At the rev-vdW-DF2 level, In1 Si1 Te3 in P-31m shows an incompressibility of 27 GPa.
At the r2SCAN level, a (101) slab of Ir1 Ru2 Si3 in P4/mmm (8.4 Å film) shows a mean density of states in a window of roughly ±0.2 eV centred on E$_{F}$ of 0.394 states/eV per atom.
According to PBEsol, the Re$_{Ru}$ defect in La2 Li1 O6 Ru1 in C2/m (1 in 4) (remark: not the ground state) has a substitutional energy of -2.51 eV.
At the MACE-MPA-0 (machine-learned potential) level, Pb6S2Te3Se in Cm shows an arithmetic mean of the Voigt and Reuss shear moduli of 19.42 GPa, a Young's modulus (Voigt–Reuss–Hill average) of 49.45 GPa, a highest Γ-point phonon frequency of the simulation cell of 211.3 1/cm, an excess enthalpy over a mechanical mixture of P-3m1 Pb$_{3}$STe$_{2}$ and P-3m1 Pb$_{3}$SSe$_{2}$ of 4.920 meV atom⁻¹, a Poisson's ratio (Voigt–Reuss–Hill average) of 0.273 and a v$_{L}$ (polycrystal) of 2.845 km/s.
According to PBEsol, As4 Be1 Ge2 Zn1 in I-4 has a lowest zone-center optical phonon frequency (negative if imaginary) of 80.82 1/cm.
At the r²SCAN+rVV10 level, a two-dimensional (2D) nanosheet of Cl4 O1 Os1 Tl1 in C2/m (2 layers) (remark: doubtful) shows an energy of cleavage of 0.33 J/m2.
At the r²SCAN+SOC level, the neutral V$_{N}$ defect (next to 2 Ca, 3 Y and 1 Zr) in Ca1 N6 Y3 Zr2 in C2/m (36-atom cell, from the pure elements) (remark: doubtful: it includes the strain energy of another functional's geometry) shows an E$_{form}$ of 3.87 eV.
According to HISS, the neutral V$_{Zn}$ defect (site 1 of 3) in Cd4 Mg1 O8 Zn3 in P3m1 (48-atom cell) (remark: doubtful: the cell's symmetry or starting geometry may have kept it from a lower structure) has a computed largest energy gap near the Fermi level of 1.391 eV and a computed HOMO-LUMO energy gap ΔE$_{HL}$ of 0.000 eV.
According to r2SCAN, the (001) surface of rock-salt ZrN in Fm-3m (11.4 Å film) has a mean density of states in a window of roughly ±0.2 eV centred on E$_{F}$ of 0.339 states/eV per atom.
According to PBEsol, a (001) slab of Co4 Ni1 in Immm (12.2 Å film) has a computed electronic band gap of 0.00 eV.
At the vdW-DF-C09 level, a (11-20) slab of Al2 Ga3 Y1 in P-3m1 (9.0 Å film) shows an electron work function of 3.76 eV.
According to PBEsol, the neutral Cu$_{i}$ defect in F6 Mo1 Ni1 in R-3 (32-atom cell) has a net spin magnetic moment per cell of 1 μ_B.
At the PBEsol level, Cd2Zn2Te3S in Cm shows an average nearest-neighbor distance around Te (CN = 4) of 2.708 Å and an average nearest-neighbor distance around S (CN = 4) of 2.495 Å.
At the r2SCAN level, the neutral C$_{N}$ defect in C3 N1 Ti4 in Pm-3m (32-atom cell, from the pure elements) shows an E$_{form}$ of 1.98 eV.
At the PBEsol level, Fe3AlGe in R-3m shows a net spin moment of 0.97 μB per atom.
According to r2SCAN, the neutral V$_{Sb}$ defect in Cu1 Sb1 Sn1 in P3m1 (27-atom cell) has an average outward breathing displacement of the defect's nearest neighbours of 0.029 Å and a maximum change in position of a host atom of 0.162 Å.